Calculated properties

## NbRuIrCo (Pmmm), at p = 3 GPa
DFT (PBEsol) results
lowest optical phonon at the zone centre (negative if imaginary): 149.1 cm⁻¹

## Sc2AlTl (Fm-3m)
DFT (r2SCAN) results
formation energy: -0.36 eV per atom

## Ba2ScSnO6 (Fm-3m)
DFT (r2SCAN) results
density of states within about 0.2 eV of the Fermi level: 0.789 states/eV per atom

## Ga4Al3As3Sb4 (R3m)
DFT (r2SCAN) results
density: 4.813 g/cm³
mean distance to the nearest neighbour: 2.534 Å
lattice constant a: 4.212 Å
lattice constant c: 72.19 Å
mean distance from the As site to its 4 nearest neighbours: 2.524 Å

## InZnF3 (Pm-3m)
DFT (LDA) results
hole mass (harmonic mean over directions): 1.366 m_e

## BaMgPd2Zn (I-4m2)
DFT (LDA) results
density of states within about 0.2 eV of the Fermi level: 0.370 states/eV per atom

## Ba2PdPtH8 (C2/m)
PET-MAD-S 1.6 (machine-learned potential) results
remark: without LO-TO splitting
highest zone-center phonon: 2046 cm⁻¹

## CdBr3 (C2)
DFT (PBEsol) results
remark: without LO-TO splitting
highest zone-center phonon: 201 cm⁻¹

## NbIrZn (Cmcm)
DFT (LDA) results
formation energy: -0.40 eV per atom

## HgCN2 (P21/c), biaxial ε∥ = +1.5%, (010) plane
r2SCAN+rVV10 results
lowest optical phonon at the zone centre (negative if imaginary): 30.40 cm⁻¹

## SnPb3O4 (I4mm)
DFT (PBEsol) results
remark: doubtful: it relaxed to a cell whose proportions differ from the given one's by over 8%; without LO-TO splitting
highest zone-center phonon: 483 cm⁻¹

## Hg2SbPO4I2 (Pm)
vdW-DF2 results
electron effective mass: 0.86 electron masses

## Ta3Nb2W (Cmmm)
DFT (PBEsol) results
formation energy: -0.03 eV per atom

## Mo3Ni (Pm-3n)
DFT (r2SCAN) results
volume: 14.3 Å³ per atom

## Pt10PdAu (C2/m)
DFT (r2SCAN) results
volume: 15.4 Å³ per atom

## In7As5Sb2 (I-4m2)
PET-OMat-S (machine-learned potential) results
bulk modulus: 44 GPa